Computed values

- MgRuNiGa in F-43m, (110) surface, 4.2 Å film: r²SCAN vacuum work function 3.82 eV